DFT results

Compound  Case  Method  Remark  Change in adsorbate binding energy from the clean surface (positive = weakened, negative = strengthened) [eV]
NH<sub>2</sub>NH adsorbed on Ru(10-15) in the presence of 1.8 preadsorbed ethylbenzene molecules per nm²  1.69 nm² cell, PhEt: ethylbenzene  r2SCAN+rVV10//rev-vdW-DF2  the same calculation in rev-vdW-DF2 missed its lab check on clean surfaces; the clean surface was searched harder than the layer; the clean surface's cell may differ in width  0.38
CH3OH adsorbed on Ir(111) precovered with 1.9 (MeCp) per nm²  1.61 nm² cell  rev-vdW-DF2  this method missed its lab check on clean surfaces; the clean surface's cell may differ in width; it binds differently on the clean surface  0.17
HCOO* on Rh(111) at an acac precoverage of 1.3 nm⁻²  1.57 nm² cell, acac: acetylacetonate  rev-vdW-DF2  this method missed its lab check on clean surfaces; the clean surface's cell may differ in width  -0.13
SiH2Cl2 adsorbed on Si-terminated CoSi2(111) precovered with 0.7 iPr-dad per nm²  1.49 nm² cell, iPr-dad: 1,4-diisopropyl-1,4-diazabutadiene  r2SCAN+rVV10//rev-vdW-DF2  the same calculation in rev-vdW-DF2 missed its lab check on clean surfaces; the clean surface's cell may differ in width  -0.08
MoO<sub>2</sub>(acac)2 on Mo(110) with 14.3 Al/nm² preadsorbed  1.75 nm² cell, acac: acetylacetonate  RPBE//rev-vdW-DF2  the same calculation in rev-vdW-DF2 missed its lab check on clean surfaces; an adsorbed state may be short-lived  0.55
atomic H adsorbed on Al-terminated RuAl(100) precovered with 1.9 dmbd per nm²  1.61 nm² cell, dmbd: 2,3-dimethylbutadiene  optB88-vdW//rev-vdW-DF2  the same calculation in rev-vdW-DF2 missed its lab check on clean surfaces; the clean surface's cell may differ in width  0.01
SiH3CH3 adsorbed on Co/Si-terminated CoSi(100) precovered with 3.2 Me-amd per nm²  1.56 nm² cell, Me-amd: N,N'-dimethylacetamidinate  rev-vdW-DF2  this method missed its lab check on clean surfaces; it may split as it lands; the layer has a lower arrangement that the search missed; the clean surface's cell may differ in width  0.66
AlH(CH<sub>3</sub>)<sub>2</sub> on Al<sub>3</sub>Sc(111) with mixed Al/Sc termination and a Me-amd precoverage of 2.5 per nm²  2.03 nm² cell, Me-amd: N,N'-dimethylacetamidinate  optB88-vdW//rev-vdW-DF2  the same calculation in rev-vdW-DF2 missed its lab check on clean surfaces; an adsorbed state may be short-lived; the clean surface's cell may differ in width  -0.09
MoBr<sub>4</sub> adsorbed on Si-terminated Mo<sub>3</sub>Si(110) precovered with 7.4 Cl per nm²  simulation cell of 1.35 nm² in the surface plane  r2SCAN+rVV10//rev-vdW-DF2  the same calculation in rev-vdW-DF2 missed its lab check on clean surfaces; the layer rearranges into a higher form than its reference, and a lower one may exist; it may split as it lands; it binds differently on the clean surface  2.45
WOF4 adsorbed on Si-terminated tetragonal WSi2(112) precovered with 4.8 CH3 per nm²  1.24 nm² cell  rev-vdW-DF2  this method missed its lab check on clean surfaces; it binds differently on the clean surface  0.20
H<sub>2</sub> on Al/Co-terminated CoAl(110) with 14.3 preadsorbed Al atoms/nm²  simulation cell of 0.91 nm² in the surface plane  RPBE//rev-vdW-DF2  the same calculation in rev-vdW-DF2 missed its lab check on clean surfaces; an adsorbed state may be short-lived; it may split as it lands  0.00
SiH<sub>2</sub>CH<sub>3</sub>* on Ni/Si-terminated NiSi(111) with 1.9 EtCp/nm²  simulation cell of 1.54 nm² in the surface plane  RPBE//rev-vdW-DF2  the same calculation in rev-vdW-DF2 missed its lab check on clean surfaces; the clean surface's cell may differ in width  0.09
SiHCl2 adsorbed on Si-terminated tetragonal MoSi2(112) precovered with 5.6 I per nm²  1.24 nm² cell  r2SCAN+rVV10//rev-vdW-DF2  the same calculation in rev-vdW-DF2 missed its lab check on clean surfaces; the surface itself rearranges; the layer rearranges into a higher form than its reference, and a lower one may exist; an adsorbed state may be short-lived; the search may have missed a lower arrangement of the layer  1.08
SiH<sub>3</sub>Cl adsorbed on Si-terminated NbSi<sub>2</sub>(10-12) precovered with 9.1 Cl per nm²  simulation cell of 1.53 nm² in the surface plane  RPBE//rev-vdW-DF2  the same calculation in rev-vdW-DF2 missed its lab check on clean surfaces; the surface itself rearranges; the layer rearranges into a lower form than its reference; an adsorbed state may be short-lived; the layer has a lower arrangement that the search missed; the search may have missed a lower arrangement of the layer; may include a further rebuilding of the surface; it binds differently on the clean surface  0.37